Crystal & Symmetry & Case & Functional & Remark & Result \\
\hline
amorphous oxide of Ga and Zn in the atomic ratio 2:1 & - & O atom (neighbours Ga at 1.76 Å (which has 4 O), Ga at 1.77 Å (4 O); 3.58 Å from the defect) at an O vacancy (charge +2; the missing O was bonded to 3 Ga and 1 Zn; nearest metals Ga at 2.4 Å, Ga at 2.4 Å, Ga at 2.5 Å, Zn at 2.7 Å and Zn at 3.0 Å) & LAK ΔSCF on r2SCAN geometries & not checked against measurements; a learned potential made the glass; includes a lasting rearrangement of the glass; without the cell's charged background, about 0.2 eV higher per unit of positive charge & E$_{B}$(O 1s) − ⟨E$_{B}$(O 1s, defect-free film)⟩ -0.62 eV \\
SiO$_{2}$/4H-SiC(1-100) & - & O atom (bonded to 1 H at 0.96 Å and 1 Si at 1.64 Å with an angle of 114°; bonded to the added H; 1.7 Å into the amorphous SiO2 from the interface) at interstitial H (charge 0; spin moment 1 μB; 1.8 Å into the amorphous SiO2 from the interface) in a stack & PBEsol ΔSCF on HSE06 geometries & atoms' shifts narrowly missed their lab check; one small model of the interface; the mean of any spin-split line; its carriers may lie in a trap of the stack's own; the H stays a proton, with its electrons on the stack's own atoms & core-level shift (CLS) of O 1s from its mean binding energy inside the pristine (defect-free) amorphous SiO$_{2}$ -0.50 eV \\
amorphous In-Ga-Zn oxide (In:Ga:Zn = 1:4:1) & - & O atom (of those within 4 Å) whose 1s level changes most at an O vacancy (charge +2) & HSE06 ΔSCF on r2SCAN geometries & not checked against measurements; a learned potential made the glass; without the cell's charged background, about 0.2 eV higher per unit of positive charge; most sites include a lasting rearrangement of the glass & O 1s core-level binding energy shift relative to the O average in the defect-free film, averaged over the 3 sites bonded to 2 In and 2 Ga 0.30 eV; O 1s core-level binding energy shift relative to the O average in the defect-free film, averaged over the 5 sites bonded to 1 In and 2 Ga -0.11 eV; average O 1s binding energy shift of the 3 O atoms coordinated by 1 In, 1 Ga and 1 Zn, with respect to the O average in the defect-free film -0.22 eV \\
orthorhombic Hf0.5Zr0.5O2(100) on amorphous SiO2 & - & O atom (bonded to 2 Si at 1.56 to 1.71 Å with an angle of 134°; 1.8 Å from the defect's centre; 5.9 Å into the amorphous SiO2 from the other interface) at an O vacancy (charge +2; 5.8 Å into the amorphous SiO2 from the interface) in a stack & PBEsol ΔSCF on HSE06 geometries & atoms' shifts narrowly missed their lab check; one small model of the interface; the alloy is an ordered stand-in; a final state kept from drawing electrons into an empty level; includes this model's interface dipole & O 1s core-level shift vs. the average line in pristine orthorhombic Hf$_{0.5}$Zr$_{0.5}$O$_{2}$ 4.33 eV; initial-state part of the O 1s shift relative to the mean line inside the orthorhombic Hf$_{0.5}$Zr$_{0.5}$O$_{2}$ without the defect 3.01 eV; O 1s ΔBE, final-state part (ref. mean line inside defect-free o-Hf$_{0.5}$Zr$_{0.5}$O$_{2}$) 1.32 eV \\
amorphous Al2O3 on amorphous InGaZn4O7 & - & O atom (bonded to 1 Al at 1.79 Å, 2 Zn at 1.93 to 1.97 Å and 1 Mg at 2.17 Å; bonded to the added Mg; 0.5 Å into the amorphous InGaZn4O7 from the interface) at Mg on Zn's site with added H (charge +1; 2.2 Å into the amorphous InGaZn4O7 from the interface) in a stack & PBEsol ΔSCF on HSE06 geometries & atoms' shifts narrowly missed their lab check; one small model of the interface & XPS binding-energy shift of O 1s from the same atom's defect-free value 0.42 eV; O 1s binding-energy shift excluding final-state screening, vs. the same atom with no defect 0.27 eV; ΔE$_{B}$^final(O 1s), screening term only, vs. the same atom without the defect 0.15 eV \\
amorphous Al$_{2}$O$_{3}$ film on amorphous InGaZnO$_{4}$ & - & O atom (bonded to 2 Zn at 1.97 to 2.05 Å and 2 In at 2.15 to 2.30 Å; 2.7 Å from the defect's centre; 6.9 Å into the amorphous InGaZnO4 from the interface) at an O vacancy with added F (charge +1; 6.0 Å into the amorphous InGaZnO4 from the interface) in a stack & r2SCAN ΔSCF on HSE06 geometries & atoms' shifts narrowly missed their lab check; one small model of the interface; includes a wider rearrangement of the stack & core-level shift (CLS) of O 1s from its mean binding energy inside the pristine (defect-free) amorphous InGaZnO$_{4}$ 0.17 eV \\
amorphous In-Ga oxide (In:Ga = 2:1) & - & O atom (neighbours In at 2.12 Å (which has 5 O), In at 2.13 Å (5 O), Ga at 2.20 Å (5 O), In at 2.38 Å (6 O); 2.22 Å from the defect) at an O vacancy (charge +2; the missing O was bonded to 4 In; nearest metals In at 2.2 Å, In at 2.3 Å, In at 2.3 Å, In at 2.5 Å and In at 3.6 Å) & LAK ΔSCF on r2SCAN geometries & not checked against measurements; a learned potential made the glass; without the cell's charged background, about 0.2 eV higher per unit of positive charge & E$_{B}$(O 1s) − ⟨E$_{B}$(O 1s, defect-free film)⟩ 0.16 eV \\
amorphous Al$_{2}$O$_{3}$ film on amorphous SiO$_{2}$ & - & O atom (bonded to 3 Al at 1.71 to 1.87 Å; 1.8 Å from the defect's centre; 1.5 Å into the amorphous Al2O3 from the interface) at an O vacancy with added 2 H (charge 0; 2.2 Å into the amorphous Al2O3 from the interface) in a stack & PBEsol ΔSCF on HSE06 geometries & atoms' shifts narrowly missed their lab check; one small model of the interface & XPS binding-energy shift of O 1s from the same atom's defect-free value 0.22 eV; O 1s binding-energy shift excluding final-state screening, vs. the same atom with no defect 0.25 eV; ΔE$_{B}$^final(O 1s), screening term only, vs. the same atom without the defect -0.03 eV \\
amorphous oxide of Ga and Zn in the atomic ratio 1:5 & - & O atom (of a hydroxyl; neighbours Ga at 1.93 Å (which has 4 O), Zn at 2.13 Å (4 O), Zn at 2.19 Å (4 O); H at 0.993 Å; 0.99 Å from the defect) at interstitial H (charge +1; as a hydroxyl; nearest metals Zn at 2.4 Å, Ga at 2.5 Å, Zn at 2.6 Å, Ga at 2.6 Å and Zn at 2.8 Å) & HSE06 ΔSCF on r2SCAN geometries & a learned potential made the glass; without the cell's charged background, about 0.2 eV higher per unit of positive charge & E$_{B}$(O 1s) − ⟨E$_{B}$(O 1s, defect-free film)⟩ 2.28 eV \\
amorphous In-Ga-Zn oxide (In:Ga:Zn = 10:1:1) & - & O atom (neighbours In at 2.01 Å (which has 6 O), In at 2.10 Å (6 O), In at 2.11 Å (6 O)), defect-free, quenched sample 7 & HSE06 ΔSCF on r2SCAN geometries & not checked against measurements; a learned potential made the glass & E$_{B}$(O 1s) − ⟨E$_{B}$(O 1s, defect-free film)⟩ -0.84 eV \\
ZrSiO4 & I41/amd & vacancy of O next to a vacancy of Zr, charge 0, atom: O with 1 O at 1.49 Å and 1 Si at 1.70 Å, 1.9 Å from the defect & HSE06 ΔSCF on r2SCAN geometries & such values missed their lab check & O 1s BE shift vs. pristine crystal 2.15 eV \\
amorphous oxide of In and Zn in the atomic ratio 5:1 & - & O atom (neighbours Zn at 2.01 Å (which has 3 O), In at 2.05 Å (6 O), Zn at 2.09 Å (4 O), In at 2.18 Å (6 O); 2.76 Å from the defect) at an O vacancy (charge 0; the missing O was bonded to 1 In and 2 Zn; nearest metals Zn at 1.6 Å, Zn at 1.6 Å, In at 1.8 Å, In at 3.1 Å and In at 3.6 Å) & LAK ΔSCF on r2SCAN geometries & not checked against measurements; a learned potential made the glass & E$_{B}$(O 1s) − ⟨E$_{B}$(O 1s, defect-free film)⟩ -0.13 eV \\